Simulation summary

| Formula | Space group | Case | observed | Functional | Remark | Result |
|---|---|---|---|---|---|---|
| monoclinic LiFe3O2F6 | P2_1/c | - | - | PBE+U | - | largest spin moment on one atom 4.350 μB |
| monoclinic Na4Li2Mn3O6 | C2/c | - | - | r2SCAN | - | largest spin moment on one atom 4.380 μB |
| orthorhombic NaLa4MnO8 | Cmmm | - | - | PBE+U | - | largest spin moment on one atom 3.720 μB |
| EuH2 | Pnma | +0.75% biaxial strain in the (001) plane | - | SCAN | - | largest spin moment on one atom 6.616 μB |
| Mn4CrGaO7 | P63/mmc | - | - | r2SCAN | - | largest spin moment on one atom 4.440 μB |
| orthorhombic Mg3B2MnO8 | Pmc2_1 | - | - | PBE+U | - | largest spin moment on one atom 3.280 μB |
| SrFe2P4O14 | P-1 | -3% biaxial strain in the (001) plane | - | vdW-DF-cx | not the ground state | largest spin moment on one atom 4.094 μB |
| Li2FeCoO4 | R-3m | - | - | AM05 | doubtful: the cells may be in different spin or electronic states, so their differences needn't come from the stated change | largest spin moment on one atom 0.938 μB |
| Zn2Ni3O5 | R-3m | spins alternating (11-20) planes | - | PBEsol+U | - | largest spin moment on one atom 1.775 μB |
| monoclinic V4Ni3AgO12 | C2/m | - | - | PBE+U | - | largest spin moment on one atom 1.760 μB |
| CdMnSe2 | R3m | - | - | BLYP | not the ground state | largest spin moment on one atom 4.228 μB |
| hexagonal La3Fe7Si2 | P6_3/mmc | - | - | PBE | - | largest spin moment on one atom 2.270 μB |
| hexagonal ordered MnSe0.5Te0.5 | P-6m2 | biaxial ε∥ = -2.4%, (0001) plane | - | PBEsol | - | largest spin moment on one atom 3.907 μB |
| tetragonal Co3Cu3Cd2N2 | P-4m2 | biaxial ε∥ = +0.8%, (001) plane | - | HSE03 | - | largest spin moment on one atom 1.656 μB |
| cubic cerium hexaboride | Pm-3m | uniaxial strain ∥ [111]: +1% | unstrained CeB6 (CaB6 type, Pm-3m): ordered moment = 0.7 μB (for Ce, 1.3 K) | r2SCAN | - | largest spin moment on one atom 0.749 μB; energy relative to the unstrained cell 0.630 meV/atom; uniaxial stress, positive in tension 2.100 GPa |
| orthorhombic CaCrBO4 | Ccc2 | - | - | PBE+U | - | largest spin moment on one atom 2.920 μB |
| CdMnTe2 | Cm | - | - | SCAN | - | largest spin moment on one atom 4.325 μB |
| Zr10MnSnAs4 | I422 | - | - | PBE | - | largest spin moment on one atom 2.090 μB |
| AgCrSSe | R3m | - | - | PBE | - | largest spin moment on one atom 2.760 μB; hole mass (harmonic mean over directions) 1.815 m_e |
| Pt3NiAl2 | Pmma | - | - | PBE | - | largest spin moment on one atom 0.000 μB |
| siderite (FeCO3) | R-3c | - | ordered moment = 5 μB (calcite type, for Fe, neutron diffraction) | PBEsol | - | largest spin moment on one atom 3.587 μB |
| monoclinic Mo3CrN4 | C2/m | P = 10 GPa | - | PBEsol | doubtful | largest spin moment on one atom 0.703 μB |
| tetragonal MnCoPd3Cu3 | P-4m2 | - | - | PBE | - | largest spin moment on one atom 3.895 μB |
| orthorhombic MnCoPtCu | Pmmm | - | - | PBEsol | - | largest spin moment on one atom 3.206 μB |